Relaxed structures from a DFT study of F on O's site next to Hf on Al's site in Al2O3 (R-3c)

They can include metastable forms and reference structures, such as a clean host or a free molecule. Learned potentials proposed many of the starting structures, and made any amorphous part.

A periodic cell (Al75FHfO113), relaxed in DD-r2SCAN (32.2% exact exchange):
190
Lattice="4.7188 10.8976 -4.2966 7.0782 -9.5354 -4.2966 -11.797 -1.3622 -4.2966" pbc="T T T"
O -0.72 -1.457 -11.822
O 1.634 0.115 -11.822
O -0.912 1.365 -11.816
Al 0.001 0.001 -10.98
Al 0.011 -2.724 -10.507
Al -2.357 1.363 -10.505
Al 2.364 1.362 -10.497
O 0.923 -4.089 -9.667
O -1.633 -2.822 -9.668
O 3.081 -2.833 -9.671
O 0.721 -1.252 -9.676
O -3.998 -1.248 -9.665
O 5.437 -1.239 -9.675
O -1.444 -0.001 -9.673
O 3.269 -0.004 -9.673
O -3.985 1.247 -9.672
O 0.724 1.252 -9.67
O 5.44 1.253 -9.674
O -1.635 2.831 -9.675
O 3.08 2.834 -9.658
O -3.789 4.085 -9.673
O 0.914 4.087 -9.66
O -1.638 5.342 -9.662
O -1.634 -5.312 -9.642
O -3.814 -4.061 -9.64
Al -4.742 -5.416 -8.806
Al 0.019 -5.446 -8.824
Al -2.36 -1.358 -8.834
Al 2.357 -1.366 -8.845
Al 7.079 -1.332 -8.84
Al -4.699 2.714 -8.836
Al -0.007 2.724 -8.836
Al 4.719 2.717 -8.83
Al -2.355 6.812 -8.83
Al 2.364 -4.094 -8.356
Al -4.706 -0.001 -8.358
Al -0.004 -0.007 -8.363
Al 4.715 -0.009 -8.363
Al 9.44 0.021 -8.361
Al -2.36 4.09 -8.355
Al -4.715 8.173 -8.354
Al -4.732 -8.158 -8.311
Al -2.362 -4.079 -8.345
Al 2.358 4.087 -8.338
O 1.641 -0.137 -7.552
O -7.638 2.775 -7.566
O -0.912 -9.542 -7.502
O -3.083 -8.281 -7.511
O -5.456 -6.692 -7.49
O -0.725 -6.699 -7.508
O -3.275 -5.447 -7.509
O 1.447 -5.448 -7.511
O -5.452 -4.193 -7.51
O -0.724 -4.199 -7.515
O 3.995 -4.199 -7.511
O -3.086 -2.613 -7.514
O 1.63 -2.63 -7.526
O 6.308 -2.563 -7.527
O -5.634 -1.362 -7.522
O -0.914 -1.368 -7.526
O 3.796 -1.376 -7.534
O 8.51 -1.294 -7.51
O -3.077 -0.119 -7.524
O 6.344 -0.091 -7.521
O -5.394 1.459 -7.511
O -0.734 1.467 -7.536
O 3.996 1.459 -7.538
O 8.716 1.486 -7.523
O -3.251 2.719 -7.52
O 1.442 2.721 -7.517
O 6.163 2.715 -7.528
O -5.357 4.004 -7.531
O -0.731 3.972 -7.534
O 3.986 3.966 -7.495
O 8.711 3.978 -7.519
O -7.777 5.591 -7.508
O -3.073 5.569 -7.521
O 1.641 5.553 -7.5
O -5.621 6.825 -7.512
O -0.922 6.811 -7.53
O -3.083 8.069 -7.521
Al -7.084 -6.813 -6.673
Al -2.36 -6.807 -6.66
Al 2.357 -6.812 -6.678
Al -4.723 -2.725 -6.677
Al -0.009 -2.733 -6.685
Al 4.705 -2.716 -6.678
Al 9.433 -2.657 -6.683
Al 2.354 1.333 -6.738
Al -7.038 1.367 -6.672
Al -2.364 1.35 -6.687
Al 7.083 1.364 -6.686
Al -0.014 5.446 -6.69
Al -4.695 5.464 -6.678
Al 4.727 5.457 -6.684
Al -2.357 9.537 -6.681
Al 2.354 -9.531 -6.212
Al -4.724 -5.45 -6.192
Al -0.003 -5.452 -6.202
Al 4.697 -5.432 -6.202
Al -7.085 -1.365 -6.204
Al -2.367 -1.376 -6.215
Al 2.347 -1.409 -6.235
Al 7.073 -1.353 -6.214
Al -4.705 2.731 -6.209
Al -0.015 2.696 -6.224
Al 4.732 2.717 -6.209
Al -2.364 6.826 -6.214
Al 2.357 6.825 -6.199
Al 7.1 6.81 -6.214
Al -9.457 2.708 -5.952
O 0.901 1.246 -5.481
O 3.077 -8.061 -5.372
O 0.907 -6.814 -5.365
O 5.604 -6.808 -5.357
O -1.638 -5.563 -5.36
O 3.075 -5.562 -5.369
O -8.706 -3.973 -5.374
O -3.997 -3.98 -5.365
O 0.72 -3.985 -5.373
O 5.434 -3.971 -5.364
O -6.166 -2.723 -5.373
O -1.451 -2.732 -5.379
O 3.269 -2.742 -5.375
O -8.72 -1.475 -5.371
O -4 -1.478 -5.375
O 0.715 -1.499 -5.385
O 5.446 -1.481 -5.367
O 3.119 0.01 -5.399
O -6.347 0.102 -5.376
O -1.656 0.093 -5.38
O -3.805 1.357 -5.369
O 5.641 1.36 -5.367
O 3.102 2.452 -5.368
O -1.64 2.593 -5.366
O -3.987 4.197 -5.362
O 0.592 4.194 -5.371
O 5.499 4.209 -5.43
O -1.492 5.468 -5.363
O 3.372 5.566 -5.355
O 0.674 6.743 -5.433
O 5.498 6.745 -5.366
O 3.077 8.304 -5.37
O 0.912 9.553 -5.378
O 7.737 -5.56 -5.294
O -8.481 1.34 -5.301
O -6.322 2.61 -5.335
Al -0.037 -0.036 -4.558
Al 4.704 -8.174 -4.53
Al -2.358 -4.087 -4.527
Al 2.351 -4.095 -4.534
Al -9.436 -0.016 -4.518
Al -4.719 -0.009 -4.539
Al 4.761 -0.02 -4.537
Al -2.362 4.071 -4.534
Al 4.715 8.196 -4.533
Al 2.397 1.125 -4.172
Hf 2.368 4.069 -4.246
Al 2.354 -6.813 -4.055
Al -4.719 -2.727 -4.056
Al 0.002 -2.737 -4.064
Al 4.708 -2.728 -4.056
Al -2.381 1.351 -4.063
Al -0.095 5.526 -4.084
Al 4.841 5.532 -4.083
Al -7.065 1.357 -4.036
F 1.264 2.372 -3.517
O 1.497 5.658 -3.316
O 1.64 -5.333 -3.232
O -0.909 -4.084 -3.233
O 3.806 -4.089 -3.221
O -3.079 -2.831 -3.231
O 1.641 -2.844 -3.229
O -5.445 -1.254 -3.228
O -0.734 -1.269 -3.231
O 3.996 -1.256 -3.219
O 1.433 -0.074 -3.247
O -3.285 -0.007 -3.228
O -5.438 1.247 -3.213
O -0.778 1.213 -3.204
O 3.968 1.244 -3.219
O -3.085 2.834 -3.221
O -0.913 4.09 -3.204
Al -2.368 -1.361 -2.391
Al 2.36 -1.39 -2.377
Al -0.098 2.702 -2.325
Al -0.009 -0.014 -1.924
O 0.914 -1.355 -1.075
O -1.637 -0.102 -1.073
O 0.73 1.487 -1.103

A periodic cell (Al75FHfO113, charge -1, net moment 1 μB), relaxed in DD-r2SCAN (32.2% exact exchange):
190
Lattice="4.7188 10.8976 -4.2966 7.0782 -9.5354 -4.2966 -11.797 -1.3622 -4.2966" pbc="T T T"
O -0.72 -1.474 -11.819
O 1.626 0.096 -11.824
O -0.916 1.351 -11.818
Al -0.006 -0.002 -10.982
Al 0.007 -2.718 -10.505
Al -2.36 1.357 -10.497
Al 2.348 1.357 -10.506
O -3.789 -4.088 -9.663
O 0.933 -4.061 -9.688
O -1.626 -2.828 -9.663
O 3.092 -2.807 -9.682
O -3.992 -1.255 -9.66
O 0.717 -1.229 -9.688
O 5.446 -1.248 -9.665
O -1.45 0 -9.661
O 3.272 0.006 -9.674
O -3.997 1.243 -9.66
O 0.713 1.255 -9.671
O 5.426 1.259 -9.664
O -1.639 2.833 -9.662
O -3.807 4.087 -9.666
O 0.884 4.082 -9.669
O -1.64 5.339 -9.668
O -1.602 -5.333 -9.647
O 3.051 2.825 -9.646
Al 0.095 -5.473 -8.76
Al -4.706 -5.448 -8.824
Al -2.357 -1.364 -8.824
Al 7.085 -1.358 -8.826
Al 2.349 -1.335 -8.843
Al -4.715 2.721 -8.83
Al -0.011 2.721 -8.83
Al 4.687 2.721 -8.8
Al -2.365 6.81 -8.837
Al -4.734 -8.181 -8.361
Al -2.346 -4.096 -8.354
Al 2.39 -4.044 -8.386
Al -4.719 -0.003 -8.355
Al -0.001 0.005 -8.357
Al 4.724 0.004 -8.358
Al 9.442 -0.002 -8.352
Al -2.36 4.089 -8.359
Al -4.718 8.168 -8.365
Al 2.341 4.095 -8.345
O 4.173 -4.145 -7.619
O 1.592 -2.493 -7.582
O -0.945 -9.558 -7.527
O -3.12 -8.313 -7.513
O -0.851 -6.772 -7.524
O -5.452 -6.704 -7.523
O -3.293 -5.445 -7.511
O -5.447 -4.194 -7.519
O -0.75 -4.166 -7.48
O -3.088 -2.612 -7.522
O 6.393 -2.595 -7.518
O -5.633 -1.369 -7.526
O 8.542 -1.359 -7.509
O -0.926 -1.345 -7.513
O 3.813 -1.346 -7.522
O -3.089 -0.103 -7.509
O 1.639 -0.063 -7.53
O 6.363 -0.105 -7.521
O -5.436 1.466 -7.528
O -0.723 1.474 -7.525
O 3.996 1.471 -7.513
O 8.723 1.452 -7.5
O -3.272 2.721 -7.528
O 1.438 2.733 -7.514
O 6.154 2.718 -7.489
O 8.724 3.941 -7.473
O -5.44 3.976 -7.522
O -0.722 3.981 -7.524
O 3.964 3.973 -7.485
O -7.792 5.562 -7.52
O -3.077 5.572 -7.536
O 1.622 5.568 -7.513
O -5.628 6.815 -7.532
O -0.913 6.815 -7.525
O -3.081 8.067 -7.525
Hf 2.176 -6.57 -6.86
Al -7.088 -6.814 -6.686
Al -2.425 -6.841 -6.678
F 2.179 -4.476 -6.703
Al -4.722 -2.724 -6.687
Al -0.007 -2.7 -6.666
Al 4.748 -2.707 -6.699
Al 9.461 -2.724 -6.668
Al -7.073 1.346 -6.702
Al -2.356 1.374 -6.686
Al 2.361 1.375 -6.681
Al 7.082 1.359 -6.677
Al 4.717 5.448 -6.681
Al -4.712 5.455 -6.696
Al 0.001 5.454 -6.684
Al -2.364 9.538 -6.686
Al 2.353 -9.532 -6.192
Al -4.735 -5.441 -6.208
Al -0.13 -5.432 -6.189
Al 4.8 -5.44 -6.21
Al -7.088 -1.376 -6.221
Al -2.374 -1.35 -6.205
Al 7.098 -1.363 -6.205
Al 2.357 -1.349 -6.229
Al -9.414 2.737 -6.19
Al -4.725 2.739 -6.204
Al 0.014 2.732 -6.213
Al 4.723 2.725 -6.193
Al -2.349 6.819 -6.215
Al 2.364 6.813 -6.196
Al 7.078 6.81 -6.229
O 5.66 -6.827 -5.372
O -1.71 -5.557 -5.351
O 7.822 -5.563 -5.356
O -8.719 -3.976 -5.375
O -4.011 -3.969 -5.368
O 5.468 -3.962 -5.37
O -6.173 -2.728 -5.378
O -1.486 -2.692 -5.351
O 3.285 -2.705 -5.372
O -8.724 -1.482 -5.38
O -4.011 -1.466 -5.373
O 0.72 -1.458 -5.375
O 5.455 -1.468 -5.378
O -6.375 0.082 -5.396
O -1.641 0.121 -5.369
O 3.082 0.111 -5.377
O -8.548 1.33 -5.387
O -3.814 1.381 -5.352
O 0.917 1.367 -5.37
O 5.632 1.356 -5.367
O -6.385 2.567 -5.416
O -1.612 2.618 -5.399
O 3.087 2.61 -5.367
O -3.934 4.225 -5.438
O 0.745 4.201 -5.374
O 5.443 4.196 -5.363
O 3.276 5.45 -5.359
O -1.4 5.462 -5.404
O 0.739 6.71 -5.362
O 5.443 6.701 -5.372
O 3.082 8.288 -5.367
O 0.914 9.53 -5.37
O 3.066 -8.122 -5.311
O 0.596 -3.954 -5.269
O 0.816 -6.766 -5.249
O 3.239 -5.624 -5.195
Al 2.345 -4.1 -4.588
Al -2.302 4.113 -4.563
Al 4.708 -8.18 -4.53
Al -2.383 -4.065 -4.519
Al -9.461 -0.023 -4.537
Al -4.747 -0.008 -4.541
Al 0.003 0.004 -4.538
Al 4.719 -0.007 -4.542
Al 2.371 4.082 -4.525
Al 4.721 8.172 -4.536
Al -4.73 -2.723 -4.061
Al 4.713 -2.73 -4.064
Al -7.157 1.341 -4.093
Al -2.339 1.369 -4.068
Al 2.362 1.357 -4.063
Al 4.722 5.449 -4.056
Al 0.037 5.463 -4.055
Al 2.375 -6.839 -4.035
Al -0.02 -2.724 -4.035
O -5.535 1.157 -3.264
O -2.933 2.895 -3.275
O 1.639 -5.341 -3.21
O -0.942 -4.082 -3.192
O 3.809 -4.07 -3.205
O -3.097 -2.825 -3.217
O 1.632 -2.83 -3.223
O -5.446 -1.273 -3.216
O 3.995 -1.253 -3.229
O -0.734 -1.246 -3.218
O -3.286 0.021 -3.22
O 1.447 -0.005 -3.229
O -0.708 1.248 -3.229
O 3.995 1.242 -3.237
O 1.657 2.83 -3.223
O -0.821 4.096 -3.217
O 3.811 4.081 -3.227
O 1.664 5.344 -3.212
Al -2.374 -1.353 -2.383
Al 2.355 -1.369 -2.394
Al 0.034 2.716 -2.39
Al -0.006 -0.006 -1.916
O 0.908 -1.365 -1.082
O -1.639 -0.111 -1.075
O 0.723 1.459 -1.084

A periodic cell (Al75FHfO113, charge +1, net moment 1 μB), relaxed in r2SCAN:
190
Lattice="4.7594 10.9914 -4.332 7.1392 -9.6175 -4.332 -11.8986 -1.3739 -4.332" pbc="T T T"
O -0.736 -1.461 -11.927
O 1.656 0.127 -11.921
O -0.915 1.38 -11.908
Al 0.007 0.023 -11.075
Al -0.05 -2.689 -10.662
Al -2.383 1.373 -10.568
Al 2.38 1.395 -10.599
O 0.826 -4.106 -9.958
O -1.703 -5.38 -9.778
O -1.658 -2.853 -9.751
O 3.071 -2.794 -9.831
O 0.72 -1.245 -9.764
O 3.306 0.028 -9.76
O 0.73 1.276 -9.755
O -3.837 4.122 -9.75
O -3.843 -4.116 -9.744
O -4.035 -1.267 -9.737
O 5.48 -1.271 -9.744
O -1.458 0.006 -9.738
O 5.491 1.244 -9.733
O -4.034 1.257 -9.735
O -1.649 2.861 -9.743
O 3.115 2.87 -9.749
O 0.923 4.125 -9.748
O -1.651 5.385 -9.749
Al -0.085 -5.471 -9.054
Al -4.748 -5.494 -8.898
Al -2.385 -1.365 -8.902
Al 7.132 -1.393 -8.898
Al 2.371 -1.29 -8.933
Al -4.763 2.748 -8.916
Al 4.752 2.718 -8.876
Al 0 2.754 -8.907
Al -2.382 6.873 -8.92
Al -4.752 -8.239 -8.422
Al -2.386 -4.104 -8.43
Hf 2.26 -4.131 -8.395
Al -4.768 0.001 -8.412
Al -0.011 0.012 -8.421
Al 4.767 -0.01 -8.417
Al 9.51 -0.005 -8.424
Al -2.379 4.118 -8.425
Al 2.373 4.119 -8.413
Al -4.756 8.268 -8.448
O -5.698 6.902 -7.651
O -0.914 -9.602 -7.582
O -3.098 -8.342 -7.587
O -5.478 -6.757 -7.576
O -0.689 -6.726 -7.572
O -3.282 -5.486 -7.582
O -5.481 -4.233 -7.573
O -0.649 -4.249 -7.61
O -3.103 -2.639 -7.573
O 6.414 -2.643 -7.576
O -5.682 -1.376 -7.572
O -0.943 -1.359 -7.574
O 3.819 -1.39 -7.595
O 8.59 -1.374 -7.581
O -3.12 -0.111 -7.573
O 1.651 -0.064 -7.593
O 6.407 -0.121 -7.571
O -5.496 1.488 -7.573
O -0.732 1.49 -7.58
O 4.032 1.476 -7.575
O 8.799 1.471 -7.559
O -3.302 2.738 -7.592
O 1.454 2.755 -7.58
O -5.489 4.008 -7.61
O -0.735 4.011 -7.579
O 4.023 4.002 -7.572
O 8.795 3.996 -7.555
O -7.908 5.626 -7.633
O -3.115 5.613 -7.6
O 1.647 5.607 -7.578
O -0.927 6.865 -7.581
O -3.106 8.143 -7.601
O 4.137 -4.286 -7.524
O 1.546 -2.483 -7.549
O 6.217 2.728 -7.543
F 1.57 -5.733 -7.241
Al -4.79 5.53 -6.854
Al 9.499 -2.747 -6.764
Al -7.13 -6.871 -6.735
Al -2.384 -6.867 -6.743
Al -4.761 -2.75 -6.734
Al -0.062 -2.718 -6.7
Al 4.777 -2.743 -6.723
Al -7.147 1.372 -6.739
Al -2.379 1.372 -6.742
Al 2.379 1.392 -6.738
Al 7.145 1.358 -6.722
Al -0.004 5.491 -6.739
Al 4.752 5.489 -6.738
Al -2.391 9.618 -6.744
Al 2.512 -7.064 -6.579
Al -4.76 -5.494 -6.25
Al -7.134 -1.369 -6.252
Al -2.398 -1.363 -6.253
Al -9.541 2.735 -6.278
Al -4.749 2.731 -6.282
Al 0.001 2.743 -6.26
Al -2.379 6.874 -6.275
Al 2.371 6.864 -6.253
Al 7.141 6.87 -6.255
Al 2.373 -9.695 -6.242
Al -0.045 -5.561 -6.166
Al 4.802 -5.506 -6.223
Al 7.138 -1.374 -6.25
Al 2.368 -1.343 -6.241
Al 4.763 2.74 -6.239
O 0.752 -4.047 -5.451
O -3.987 4.196 -5.462
O 3.128 -8.223 -5.351
O 5.691 -6.888 -5.401
O 3.15 -5.661 -5.365
O -1.671 -5.604 -5.402
O 7.867 -5.609 -5.413
O -8.787 -4.004 -5.432
O -4.032 -4.011 -5.41
O 5.503 -4.01 -5.39
O -1.462 -2.757 -5.418
O 3.288 -2.766 -5.441
O -6.216 -2.746 -5.416
O -8.786 -1.475 -5.422
O -4.034 -1.488 -5.408
O 0.718 -1.488 -5.391
O 5.482 -1.49 -5.414
O -6.406 0.124 -5.403
O -1.653 0.106 -5.41
O 3.111 0.114 -5.413
O -8.587 1.396 -5.41
O -3.838 1.368 -5.41
O 0.922 1.374 -5.414
O 5.678 1.366 -5.399
O -1.644 2.619 -5.412
O 3.108 2.635 -5.411
O -6.392 2.658 -5.398
O 0.723 4.228 -5.42
O 5.483 4.231 -5.415
O -1.47 5.493 -5.412
O 3.296 5.49 -5.424
O 0.723 6.75 -5.414
O 5.484 6.757 -5.431
O 3.106 8.354 -5.431
O 0.924 9.587 -5.407
O 0.931 -6.918 -5.341
Al -2.395 -4.117 -4.558
Al 2.396 -4.144 -4.561
Al -9.507 0.012 -4.58
Al -4.756 -0.005 -4.566
Al 0 0.003 -4.567
Al 4.759 -0.005 -4.566
Al -2.334 4.091 -4.568
Al 2.374 4.12 -4.584
Al 4.759 8.25 -4.616
Al 4.788 -8.267 -4.538
Al -4.765 -2.756 -4.088
Al 4.769 -2.754 -4.081
Al 0.005 -2.745 -4.071
Al -2.375 1.35 -4.092
Al -7.119 1.385 -4.075
Al 2.382 1.371 -4.09
Al -0.002 5.487 -4.091
Al 4.745 5.502 -4.104
Al 2.373 -6.885 -4.009
O -0.918 -4.127 -3.261
O 1.655 -2.868 -3.26
O 4.031 -1.267 -3.257
O 1.46 0.001 -3.255
O -0.893 4.09 -3.251
O 1.643 5.377 -3.26
O 1.65 -5.386 -3.237
O 3.841 -4.126 -3.249
O -3.111 -2.864 -3.25
O -5.492 -1.276 -3.242
O -0.731 -1.267 -3.248
O -3.302 -0.016 -3.241
O -5.471 1.243 -3.214
O -0.728 1.251 -3.245
O 4.03 1.262 -3.242
O -3.102 2.825 -3.226
O 1.657 2.853 -3.249
O 3.838 4.13 -3.244
Al -2.371 -1.384 -2.406
Al 2.381 -1.373 -2.422
Al 0.011 2.728 -2.406
Al 0 0.001 -1.925
O 0.924 -1.366 -1.109
O -1.648 -0.12 -1.079
O 0.738 1.486 -1.085

A periodic cell (Al75FHfO113), relaxed in r2SCAN:
190
Lattice="4.7594 10.9914 -4.332 7.1392 -9.6175 -4.332 -11.8986 -1.3739 -4.332" pbc="T T T"
O -0.726 -1.47 -11.92
O 1.648 0.116 -11.919
O -0.92 1.377 -11.913
Al 0.001 0 -11.072
Al 0.011 -2.748 -10.591
Al -2.378 1.375 -10.589
Al 2.384 1.374 -10.581
O 3.108 -2.858 -9.75
O 0.727 -1.264 -9.756
O 5.483 -1.25 -9.754
O -1.457 -0.001 -9.753
O 3.297 -0.004 -9.752
O -4.02 1.257 -9.752
O 5.487 1.263 -9.753
O -1.65 2.856 -9.753
O -3.822 4.121 -9.752
O -1.648 -5.36 -9.722
O -3.846 -4.098 -9.722
O 0.93 -4.125 -9.747
O -1.648 -2.848 -9.748
O -4.032 -1.259 -9.745
O 0.73 1.263 -9.749
O 3.106 2.859 -9.738
O 0.922 4.122 -9.738
O -1.653 5.388 -9.74
Al -4.784 -5.462 -8.879
Al 0.018 -5.494 -8.899
Al -2.38 -1.37 -8.909
Al 2.377 -1.378 -8.92
Al 7.139 -1.345 -8.916
Al -4.74 2.738 -8.911
Al -0.007 2.747 -8.91
Al 4.759 2.74 -8.905
Al -2.375 6.871 -8.905
Al -4.773 -8.227 -8.374
Al -2.383 -4.115 -8.412
Al 2.384 -4.129 -8.423
Al -4.746 -0.001 -8.424
Al -0.005 -0.007 -8.429
Al 4.756 -0.009 -8.429
Al 9.521 0.021 -8.428
Al -2.381 4.126 -8.421
Al 2.379 4.122 -8.404
Al -4.755 8.244 -8.42
O -0.92 -9.625 -7.563
O -3.11 -8.353 -7.571
O -0.731 -6.757 -7.569
O -3.304 -5.493 -7.569
O 1.459 -5.496 -7.573
O -5.499 -4.229 -7.571
O -0.73 -4.235 -7.577
O 4.029 -4.235 -7.572
O 1.645 -2.652 -7.587
O -3.112 -2.636 -7.576
O 6.364 -2.588 -7.589
O -5.682 -1.374 -7.585
O -0.922 -1.38 -7.588
O 3.83 -1.388 -7.595
O 8.584 -1.307 -7.572
O -3.103 -0.12 -7.586
O 1.656 -0.139 -7.614
O 6.399 -0.093 -7.583
O -5.442 1.472 -7.573
O -0.74 1.48 -7.599
O 4.029 1.472 -7.599
O 8.791 1.499 -7.584
O -3.28 2.743 -7.582
O 1.454 2.744 -7.579
O 6.216 2.738 -7.59
O -7.708 2.794 -7.638
O -5.406 4.038 -7.592
O -0.737 4.007 -7.595
O 4.02 4 -7.557
O 8.786 4.012 -7.581
O -7.844 5.637 -7.569
O -3.1 5.617 -7.582
O 1.655 5.601 -7.562
O -5.669 6.884 -7.574
O -0.931 6.87 -7.592
O -3.109 8.138 -7.583
O -5.504 -6.749 -7.549
Al 2.373 1.346 -6.796
Al -7.146 -6.872 -6.729
Al -2.38 -6.866 -6.716
Al 2.377 -6.871 -6.735
Al -0.009 -2.757 -6.742
Al -4.763 -2.748 -6.733
Al 4.746 -2.739 -6.735
Al 9.515 -2.682 -6.74
Al -7.101 1.379 -6.73
Al -2.384 1.363 -6.744
Al 7.143 1.376 -6.743
Al -4.736 5.511 -6.735
Al -0.013 5.493 -6.747
Al 4.768 5.503 -6.742
Al -2.377 9.618 -6.738
Al 2.374 -9.613 -6.261
Al -0.003 -5.499 -6.251
Al 4.737 -5.478 -6.251
Al -7.146 -1.377 -6.253
Al -2.387 -1.387 -6.264
Al 2.368 -1.42 -6.283
Al 7.134 -1.365 -6.263
Al -0.014 2.72 -6.272
Al 4.771 2.741 -6.257
Al -4.746 2.754 -6.259
Al -2.384 6.884 -6.263
Al 7.161 6.87 -6.263
Al -4.765 -5.497 -6.239
Al 2.377 6.883 -6.248
Al -9.543 2.728 -6.003
O 0.909 1.256 -5.528
O 5.548 4.246 -5.477
O 0.679 6.801 -5.48
O 3.103 -8.131 -5.416
O 0.915 -6.872 -5.409
O 5.652 -6.866 -5.401
O -1.652 -5.611 -5.403
O 3.101 -5.61 -5.413
O -8.781 -4.006 -5.418
O -4.032 -4.014 -5.408
O 0.726 -4.019 -5.417
O 5.48 -4.005 -5.407
O -1.463 -2.756 -5.423
O 3.297 -2.765 -5.419
O -6.219 -2.746 -5.417
O -8.795 -1.488 -5.414
O -4.034 -1.491 -5.42
O 0.721 -1.511 -5.429
O 5.493 -1.494 -5.412
O 3.146 0.012 -5.442
O -6.401 0.103 -5.421
O -1.67 0.094 -5.424
O -3.838 1.369 -5.413
O 5.69 1.372 -5.412
O 3.126 2.48 -5.411
O -6.379 2.633 -5.382
O -1.653 2.616 -5.41
O -4.022 4.233 -5.406
O 0.603 4.23 -5.415
O -1.503 5.514 -5.407
O 3.4 5.612 -5.399
O 5.544 6.802 -5.411
O 3.103 8.375 -5.415
O 0.92 9.635 -5.423
O 7.801 -5.607 -5.332
O -8.553 1.35 -5.344
Al 4.745 -8.244 -4.569
Al -2.378 -4.122 -4.566
Al 2.371 -4.13 -4.573
Al -9.518 -0.017 -4.557
Al -4.759 -0.009 -4.579
Al -0.036 -0.035 -4.599
Al 4.804 -0.021 -4.577
Al -2.383 4.106 -4.573
Al 4.756 8.267 -4.573
Hf 2.391 4.109 -4.284
Al 2.42 1.138 -4.204
Al 2.374 -6.872 -4.086
Al -4.76 -2.75 -4.087
Al 0.002 -2.76 -4.096
Al 4.748 -2.752 -4.087
Al -7.127 1.368 -4.067
Al -2.4 1.363 -4.093
Al -0.094 5.571 -4.117
Al 4.882 5.58 -4.116
F 1.277 2.4 -3.551
O 1.516 5.705 -3.352
O 1.654 -5.379 -3.259
O -0.917 -4.119 -3.259
O -3.105 -2.856 -3.258
O 1.655 -2.868 -3.255
O -5.492 -1.265 -3.254
O -0.739 -1.279 -3.257
O 1.447 -0.072 -3.274
O -3.313 -0.007 -3.254
O 3.839 -4.124 -3.247
O 4.031 -1.267 -3.245
O -0.783 1.225 -3.23
O -5.485 1.258 -3.24
O 4.004 1.254 -3.245
O -3.112 2.858 -3.247
O -0.921 4.127 -3.23
Al -2.388 -1.373 -2.413
Al 2.38 -1.401 -2.398
Al -0.097 2.728 -2.343
Al -0.009 -0.013 -1.938
O 0.922 -1.367 -1.085
O -1.652 -0.104 -1.081
O 0.736 1.501 -1.111
